Calculated properties

Calculations on GaAlNSb in Pmm2 with GGA-PBE yield a density of states within about 0.2 eV of the Fermi level of 0.319 states/eV per atom and a mean Fermi velocity of 7.133 10⁵ m/s.

With WC, we obtain for ScHfFe4 in F-43m, cubic a density of states within about 0.2 eV of the Fermi level of 0.818 states/eV per atom, a spin polarisation near the Fermi level of 20.56 % and a largest spin moment on one atom of 1.651 μB.

Calculations on PtOS in P4/nmm with WC yield a density of states within about 0.2 eV of the Fermi level of 0.512 states/eV per atom.

Calculations on SrCoO3 in Pm-3m, cubic (lattice fixed to that of SrSnO3) with GGA-PBEsol yield a density of states within about 0.2 eV of the Fermi level of 0.816 states/eV per atom, a spin polarisation near the Fermi level of -68.77 % and a largest spin moment on one atom of 2.329 μB. When unstrained SrCoO3 (cubic perovskite, Pm-3m) is measured, the ordered moment is 2.1 μB (polycrystal, for Co, electrochemical synthesis).

Calculations on Zr2NbWC4 in C2/m, monoclinic (uniaxially strained by +2.4% along [100], zero transverse strain) with GGA-PBE yield a density of states within about 0.2 eV of the Fermi level of 0.321 states/eV per atom.

With PBE+D3(BJ), we obtain for HfTe2 in P-3m1, trigonal a density of states within about 0.2 eV of the Fermi level of 0.295 states/eV per atom and a mean Fermi velocity of 5.126 10⁵ m/s.

With GGA-PBE, we obtain for alpha′-Ag3In in Pm-3m, cubic a density of states within about 0.2 eV of the Fermi level of 0.308 states/eV per atom and a mean Fermi velocity of 12.23 10⁵ m/s.

Calculations on WSnSe4 in P-6m2, hexagonal with rev-vdW-DF2 yield a density of states within about 0.2 eV of the Fermi level of 0.331 states/eV per atom, a shear modulus (Hill average) of 16.60 GPa, a Young's modulus (Hill average) of 43.49 GPa, an elastic constant C11 of 111.1 GPa, an elastic constant C12 of 26.65 GPa and an elastic constant C13 of 20.25 GPa.